Simulation summary

Formula & Space group & experiment & Functional & Modulus of rigidity (G) [GPa] & Modulus of elasticity [GPa] \\
\hline
SbAs & R-3m & - & r2SCAN & 23 & 56 \\
Ga$_8$RhSc$_4$Li$_{19}$ & F-43m, No. 216 & - & r2SCAN & 18 & 47 \\
Fe$_3$ZrSi$_2$ & P6/mmm, No. 191 & - & r2SCAN & 100 & 247 \\
LaMoN3 & Ama2 & - & r2SCAN & 60 & 154 \\
Co$_2$Y$_2$O$_7$ & Fd-3m, No. 227 & - & r²SCAN+U & 102 & 262 \\
Fe$_2$ScGe & P6$_3$/mmc, No. 194 & - & r2SCAN & 55 & 136 \\
Mn$_3$KO$_6$ & Cmcm, No. 63 & - & r²SCAN+U+rVV10 & 37 & 93 \\
MnCrV$_4$Nb$_2$SiB$_4$ & P4/mcc, No. 124 & - & r2SCAN & 187 & 444 \\
Fe$_2$NbLiP$_2$ & P4/nmm, No. 129 & - & r2SCAN & 68 & 171 \\
Zn$_4$VTi & F-43m, No. 216 & - & r2SCAN & 80 & 195 \\
TiZnN$_2$ & Cc, No. 9 & - & r2SCAN & 62 & 166 \\
Ni12AlO26 & R-3 & - & r2SCAN & 42 & 105 \\
Ac2Cu2O5 & Pbam & - & r²SCAN+U & 61 & 160 \\
PtIrCoFe & P4$_2$/mmc, No. 131 & - & r2SCAN & 117 & 301 \\
technetium zinc silicide (Tc$_2$ZnSi$_3$) & P4mm & - & r2SCAN & 163 & 389 \\
AlFe$_3$K$_4$O$_8$ & Cc, No. 9 & - & r²SCAN+U & 30 & 77 \\
Mg$_2$SiO$_4$ & Cmc2$_1$, No. 36 & Mg2SiO4 (olivine, Pnma): shear modulus = 82 GPa (300 K); Mg2SiO4 (orthorhombic, Pnma): Young's modulus = 201 GPa (polycrystal, 293 K) & r2SCAN & 103 & 261 \\
Co$_6$LiP$_4$ & P-6m2, No. 187 & - & r2SCAN & 112 & 284 \\
AuCd$_2$SbS$_4$ & P-3m1, No. 164 & - & r2SCAN & 13 & 36 \\
berlinite (AlPO4) & P3121 & shear modulus = 33 GPa (berlinite, 298 K, isotropic average, constant electric field) & r2SCAN & 33 & 75 \\
MgAl$_4$V$_3$O$_{16}$B$_4$ & Pm, No. 6 & - & r²SCAN+U & 81 & 211 \\
B3 AlP & - & - & r2SCAN & 52 & 130 \\
ordered Ba$_{1.5}$Sr$_{0.5}$ScOsO$_6$ & Pn-3m, No. 224 & - & r2SCAN & 98 & 246 \\
Ti$_5$Mg$_3$N$_4$ & P6$_3$/mmc, No. 194 & - & r2SCAN & 86.6 & 211 \\
Co$_2$Te$_3$ & R-3, No. 148 & - & PBEsol & 46 & 118 \\
Hg$_3$CaAs$_6$O$_{18}$Br$_2$ & P-1, No. 2 & - & r²SCAN+rVV10 & 34 & 91 \\
Ni$_3$Mn$_2$Th & Cmmm, No. 65 & - & r2SCAN & 60 & 156 \\
Fe5Al4 & I4/mmm & - & r2SCAN & 62 & 161 \\
BiIn & Pnnm, No. 58 & - & r²SCAN+rVV10 & 13 & 35 \\
HgBeTe2 & Pna21 & - & r²SCAN+rVV10 & 24 & 63 \\
Sr6CaTa4V2O21 & C2 & - & r2SCAN & 73 & 186 \\
Ti$_5$Zr$_3$Fe$_3$Li$_4$Na$_9$O$_{27}$ & P3, No. 143 & - & r2SCAN & 52 & 133 \\